[DFT-r2SCAN] Pt₃Cu₂Zn₄ in C2/m, #12: interband part of Im ε(ω) at a photon energy of 3 eV = 8.2, interband part of Im ε(ω) at a photon energy of 5 eV = 7.1